First-principles data

half-Heusler MgCuBi (F-43m) by r²SCAN -> net spin moment 0.00 μB/atom
CeTh2B6C3 (R-3m) by r²SCAN -> net spin moment 0.00 μB/atom
orthorhombic Y$_3$N$_2$ (Fddd) by r2SCAN+D4 -> net spin moment 0.00 μB/atom
monoclinic Zn$_{24}$Hg$_7$PbSe$_{32}$ (Cm) by HSEsol -> net spin moment 0.00 μB/atom
triclinic IrGa$_{15}$Se$_{40}$ (P1) by r2SCAN+rVV10 -> net spin moment 0.00 μB/atom
Li2Ag2Zn (R-3m) by r2SCAN+rVV10 -> net spin moment 0.00 μB/atom
orthorhombic AlCuTeSe (I2$_1$2$_1$2$_1$) by r2SCAN+rVV10 -> net spin moment 0.00 μB/atom
monoclinic Al$_{24}$Ga$_7$MnN$_{32}$ (Cm) by r²SCAN (remark: the magnetic order is undecided) -> net spin moment 0.06 μB/atom
monoclinic Ba$_2$GeSb$_2$ (P2$_1$/c) by r2SCAN+rVV10 -> net spin moment 0.00 μB/atom
ZnGeTeO6 (P321) by HSE -> net spin moment 0.00 μB/atom
rhombohedral V$_2$Hf$_2$C$_3$ (R$\bar{3}$m) by r²SCAN -> net spin moment 0.00 μB/atom
monoclinic CdCu$_2$GeSe$_2$S$_2$ (C2) by HSE -> net spin moment 0.00 μB/atom